{"compound": "Si(100)-(2×1), with one Br on each dimer atom", "system": "one impact of a neutral 25 eV Kr atom, incident along the normal, aimed at a point 0.1 Å from the highest Si atom, on a line that passes 0.77 Å from Br 2.1 Å above the top and 0.10 Å from Si at the top, slab at 0 K", "method": "PBEsol on r2SCAN geometries", "remark": "not checked against measurements; one trajectory, not a mean", "residual energy change ΔE (relaxed slab and departed species at rest minus unperturbed slab and free projectile) [eV]": 4.81}